monoclinic Zn<sub>3</sub>Se<sub>2</sub>Te(010) (space group Cc), 12.3 Å slab by HSE12 => E<sub>vac</sub> − E<sub>VBM</sub> 6.24 eV
cinnabar (HgS) (space group P3<sub>2</sub>21), Mo dopant on a Hg site, 1 in every 12 substituted by r²SCAN+rVV10 => unit-cell edge length c 9.607 angstrom, mean distance between the dopant and its 2 nearest neighbours 2.468 angstrom, volumetric strain based on volume per atom -3.690 %
orthorhombic LaNi<sub>2</sub>SbN (space group Cmcm) by PBEsol+DMFT => largest paramagnetic-state d-shell local moment at long times 0.092 μ_B, maximum instantaneous local moment of a d shell 1.035 μ_B, quasiparticle mass renormalization 1.393
tau-MnAl (space group P4/mmm), As substituting for Al, 1 in 16 by HSE12s (remark: doubtful) => total magnetic moment per cell 59.23 μ_B
orthorhombic ordered HgSe<sub>0.5</sub>Te<sub>0.5</sub>(010) (space group Pmn2<sub>1</sub>), 9.0 Å slab by HSE12s => conduction band minimum below the vacuum level 4.33 eV
monoclinic TaMo<sub>10</sub>(110) (space group C2/m), 8.3 Å slab by r²SCAN+SOC => mean density of states in a window of roughly ±0.2 eV centred on E<sub>F</sub> 0.858 states/eV per atom
monoclinic YHOSe(100) (space group P2<sub>1</sub>/m), 5.1 Å slab by HSE06 => surface energy σ 0.46 J/m^2
wurtz-stannite MgCu<sub>2</sub>SiS<sub>4</sub>, Cr dopant on a Cu site, 1 in every 8 substituted by PBEsol+DMFT => largest paramagnetic-state d-shell local moment at long times 4.700 μ_B, maximum instantaneous local moment of a d shell 4.733 μ_B